| compound | space group | case | theory | remark | result |
|---|---|---|---|---|---|
| Ge3 N8 Si2 Zr1 | Pm, No. 6 | - | LDA | doubtful | hole mass (harmonic mean over directions) 1.588 m_e |
| Bi1 Nb1 O6 Pb2 | Amm2, No. 38 | +2% [001] uniaxial strain, lateral dimensions fixed | PBE | doubtful | hole mass (harmonic mean over directions) 0.795 m_e |
| ordered W₀.₅Mo₀.₅Se₁.₅Te₀.₅ | P3m1, No. 156 | -1.2% (0001) biaxial strain | LDA | - | hole mass (harmonic mean over directions) 1.505 m_e |
| Cd3 Pb1 Se4 | R3m, No. 160 | - | LDA | - | hole mass (harmonic mean over directions) 0.623 m_e |
| ordered Sn₀.₂₅Ge₀.₂₅Si₀.₅O₂ | Pmmm, No. 47 | +2.4% [010] uniaxial strain, lateral dimensions fixed | LDA | - | hole mass (harmonic mean over directions) 1.449 m_e |
| Ba3 O9 Sn1 Ti2 | P4/mmm, No. 123 | P = 12 GPa | optB88-vdW | doubtful | hole mass (harmonic mean over directions) 1.160 m_e |
| Li5PS4Cl2 | Amm2 | +1.5% uniaxial strain along [010] | rev-vdW-DF2 | - | hole mass (harmonic mean over directions) 1.500 m_e; energy relative to the unstrained cell 0.533 meV/atom; uniaxial stress, positive in tension 0.640 GPa |
| In1 N3 Y2 | Immm, No. 71 | - | PBEsol | doubtful | hole mass (harmonic mean over directions) 0.543 m_e |
| Al1 As1 In2 N4 | I4̄, No. 82 | - | PBEsol | doubtful: the gap is so narrow that the bands may be inverted | hole mass (harmonic mean over directions) 1.463 m_e |
| SnTiS4 | P3m1 | on the lattice of SnGeS4 | PBE+D3(BJ) | - | hole mass (harmonic mean over directions) 0.785 m_e |
| ordered Mg₀.₅Zn₀.₅SnO₃ | R3, No. 146 | - | TASK | - | hole mass (harmonic mean over directions) 2.160 m_e |
| gamma-Si3N4 | Fd-3m | +2.4% biaxial strain in the (001) plane | GFN1-xTB (tight binding) | - | hole mass (harmonic mean over directions) 0.855 m_e; energy relative to the unstrained cell 15.78 meV/atom; mean in-plane stress, positive in tension 11.22 GPa |